We ran transition-state theory on ωB97M-V//r2SCAN+rVV10 on the reaction Ru(CO)3(dmbd·H)* + H2 → Ru(CO)2(dmbd·H)(H2)* + CO on amorphous WO3 with 4.1 OH per nm² (a model of tungsten's native oxide), carrying the product of O-H* + Ru(dmbd)(CO)3 → O-Ru(CO)3(dmbd·H)* (1.46 nm² cell, gas at 10 Pa) (remark: not checked against measurements; one patch of a glass that a learned potential made; with estimated vibrations) and found that its Arrhenius activation energy of desorption of the gaseous product (250 °C) is 0.21 eV and its log10 of the rate constant of desorption of the gaseous product in s⁻¹ (250 °C) is 11.3.
We ran transition-state theory on optB88-vdW//r2SCAN+rVV10 on the reaction [C6H6N]* + SiH3(NSi2H6) → NSi2H6* + [C6H6N]SiH3 at a full inhibitor layer of aniline (bound by aniline → C6H6N* + ½ H2; 4.5 per nm²) on clean TiN (100) facet (1.78 nm² cell, gas at 10 Pa) (remark: not checked against measurements; a higher saddle may lie on the way; from a constrained structure, not a true saddle; its electronic state is in doubt; other bonds change too; the top may be a constrained point on the way into the layer; with estimated vibrations) and found that its log10 of the net rate per site in s⁻¹, ignoring competing reactions (150 °C) is -34.4, its log10 of the net rate per site in s⁻¹, ignoring competing reactions (250 °C) is -28.5 and its log10 of the net rate per site in s⁻¹, ignoring competing reactions (350 °C) is -24.5.
We ran transition-state theory on HSE06-D3(BJ)//r2SCAN+rVV10 on the reaction RuCp2 → Ru(C5H5)* + C5H5* (opening one of the surface's Si-N bonds; RuCp2 = bis(cyclopentadienyl)ruthenium) on Si₃N₄ (amorphous, 4.3 F and 4.3 NH per nm² of surface) (1.16 nm² cell, gas at 10 Pa) (remark: r2SCAN+rVV10 missed its lab check on sticking probabilities; a higher saddle may lie on the way; crowded by its periodic images; its edge-sharing tetrahedra may be unusually reactive; one patch of a glass that a learned potential made; the product can fall back, so it assumes a further step that takes 1 s; the saddle covers only part of the step; the slab has a lower form; with estimated vibrations) and found that its log10 of the net rate per site in s⁻¹, ignoring competing reactions (150 °C) is -36.2, its log10 of the net rate per site in s⁻¹, ignoring competing reactions (250 °C) is -31.7, its log10 of the net rate per site in s⁻¹, ignoring competing reactions (350 °C) is -28.7 and its log10 of the net rate per site in s⁻¹, ignoring competing reactions (450 °C) is -26.4.
We ran rev-vdW-DF2//r2SCAN+rVV10 on the reaction HfCp(NMe2)3 → C11H22HfN3* + H* (by C-H scission; HfCp(NMe2)3 = (cyclopentadienyl)tris(dimethylamido)hafnium) at a full inhibitor layer of 1-octanethiol (bound by OctSH → C8H17S* + ½ H2; 6.1 per nm²), less one molecule per cell, on W (110), bare (1.48 nm² cell) (remark: not checked against measurements; from a constrained structure, not a true saddle) and found that its transition-state energy (relative to the separated reactants) is 4.79 eV, its activation barrier (from the adsorbed state) is 5.32 eV and its shift of the transition-state energy by the inhibitor (inhibited less uninhibited surface, each at its best site) is 7.45 eV.
When bis(ethylcyclopentadienyl)ruthenium adsorbed on a full inhibitor layer of (dimethylamino)trimethylsilane (bound by SiMe3(NMe2) → SiC5H14N* + ½ H2; 2.0 per nm²), less one molecule per cell, on Cu (100), bare (1.01 nm² cell) is calculated with r2SCAN+rVV10 (remark: not checked against measurements; crowded by its periodic images), the molecular adsorption energy (negative if bound) is -1.13 eV.
When HfCl4 adsorbed on a full inhibitor layer of methanethiol (bound by MeSH + OH* → CH3S* + H2O; 3.3 per nm²), less one molecule per cell, on amorphous HfO₂ surface bearing 6.7 OH groups per nm² (1.19 nm² cell) is calculated with r2SCAN+rVV10 (remark: one patch of a glass that a learned potential made), the shortest distance from the molecule's Cl to the surface's H is 2.10 Å, the shortest distance from the molecule's Cl to the surface's Hf is 3.00 Å, the shortest distance from the molecule's Hf to the surface's O is 2.10 Å, the height of the precursor's Hf above the undisturbed layer's top heavy atom is -1.8 Å and the net Bader charge of the adsorbed molecule is -0.10 e.
We ran optB88-vdW//r2SCAN+rVV10 on the reaction MoF6 → MoF5* + F* at a full inhibitor layer of butanal (bound by butanal → C4H7O* + ½ H2; 5.9 per nm²) on Mo (110), bare (1.54 nm² cell) (remark: not checked against measurements; from a constrained structure, not a true saddle; the inhibitors move aside, over an unknown barrier; the top may be a constrained point on the way into the layer) and found that its transition-state energy (relative to the separated reactants) is -0.24 eV and its shift of the transition-state energy by the inhibitor (inhibited less uninhibited surface, each at its best site) is 2.50 eV.
When the reaction O-H* + RuO4 → O-RuO3(OH)* at a full inhibitor layer of (dimethylamino)dimethyl(octyl)silane (bound by SiMe2(nOct)(NMe2) + H* → SiC10H23* + C2H7N; 2.8 per nm²) on amorphous SiO₂ surface bearing 4.1 OH groups per nm² (1.45 nm² cell) is calculated with r2SCAN+rVV10 (remark: not checked against measurements; one patch of a glass that a learned potential made; the slab has a lower form), the reaction energy (from the separated reactants to the adsorbed products) is 1.03 eV.
When MoF6 adsorbed on bare Ru(10-10) (0.92 nm² cell) is calculated with r2SCAN+rVV10 (remark: r2SCAN+rVV10's magnetism here may be an artefact), the molecular adsorption energy (negative if bound) is -3.35 eV.
We ran optB88-vdW//r2SCAN+rVV10 on the reaction [C2H5O]* + Ru(tmm)(CO)3 → [C2H5O]Ru(tmm)(CO)2* + CO (Ru(tmm)(CO)3 = tricarbonyl(trimethylenemethane)ruthenium) at a full inhibitor layer of ethanol (bound by EtOH + OH* → C2H5O* + H2O; 4.5 per nm²), less one molecule per cell, on hydroxylated monoclinic ZrO₂ (1̄11) surface with a bridging OH density of 4.5 nm⁻² (1.33 nm² cell) (remark: not checked against measurements) and found that its reaction energy (from the separated reactants to the adsorbed products) is 0.68 eV and its reaction energy (from the separated reactants to the separated products) is 0.75 eV.
When the reaction Ru(EtCp)2 → C14H17Ru* + H* (by C-H scission; Ru(EtCp)2 = bis(ethylcyclopentadienyl)ruthenium) at a full inhibitor layer of acetylacetone (enol) (bound by Hacac + OH* → C5H7O2* + H2O; 2.5 per nm²), less one molecule per cell, on model Ru native oxide: disordered RuO₂ overlayer on Ru(0001), 3.8 OH per nm² (1.57 nm² cell) is calculated with r2SCAN+rVV10 (remark: one patch of a glass that a learned potential made), the Bader charge of the reacting Ru atom at the transition state is 1.42 e, the Bader charge of the reacting O atom at the transition state is -1.15 e, the Bader charge of the reacting C atom at the transition state is -0.38 e and the Bader charge of the reacting H atom at the transition state is 0.51 e.
When the reaction O-H* + HfCl4 → O-HfCl3* + HCl on Si₀.₅Ge₀.₅(100) with OH on each dimer's Si and H on its Ge, on alternate sides of the row (1.22 nm² cell) is calculated with HSE06-D3(BJ)//r2SCAN+rVV10 (remark: not checked against measurements; one random arrangement of the alloy), the reaction energy (from the separated reactants to the adsorbed products) is -0.99 eV, the reaction energy (from the separated reactants to the separated products) is -0.53 eV and the desorption energy of the gaseous product is 0.46 eV.
We ran transition-state theory on optB88-vdW//r2SCAN+rVV10 on the reaction O-[C4H12NSi]* + Hf(NMe2)4 → O-Hf(NMe2)3* + [C4H12NSi]NMe2 (Hf(NMe2)4 = tetrakis(dimethylamido)hafnium) at a full inhibitor layer of bis(dimethylamino)dimethylsilane (bound by SiMe2(NMe2)2 + H* → SiC4H12N* + C2H7N; 2.0 per nm²), less one molecule per cell, on amorphous MoO3 with 4.1 OH per nm² (a model of molybdenum's native oxide) (1.46 nm² cell, gas at 10 Pa) (remark: not checked against measurements; a structure isn't fully relaxed; from a constrained structure, not a true saddle; its electronic state is in doubt; may be too low, as electrons probably enter the slab's coarsely sampled conduction band; one patch of a glass that a learned potential made; with estimated vibrations) and found that its log10 of the rate constant of the reaction from the adsorbed state in s⁻¹ (250 °C) is -5.8.
When the reaction Ru(EtCp)(NC4H4) → Ru(NC4H4)* + EtCp* (Ru(EtCp)(NC4H4) = (ethylcyclopentadienyl)(pyrrolyl)ruthenium) on bare cubic TaN(100), distorted (1.54 nm² cell) is calculated with RPBE//r2SCAN+rVV10 (remark: r2SCAN+rVV10 missed its lab check on barriers; a higher saddle may lie on the way; a structure isn't fully relaxed; crowded by its periodic images; its electronic state is in doubt; the ideal slab's distortion is peculiar to this cell), the transition-state energy (relative to the separated reactants) is 0.98 eV.